DFT results

With r²SCAN with half a core hole, we obtain for an O atom (neighbours Ga at 1.84 Å (which has 4 O), Ga at 2.09 Å (5 O), Zn at 2.25 Å (5 O), In at 2.25 Å (6 O)) in amorphous InGaZnO$_{4}$ (melt-quench model no. 1, without defects, 1 eV smearing, energy calibration from the experimental ZnO peak position) (remark: not checked against measurements; a learned potential made the glass) an oxygen K-edge photoabsorption cross section at peak 1 of 2 of 1.02 Mb and an O K-edge XAS peak cross-section (peak 2 of 2) of 1.17 Mb.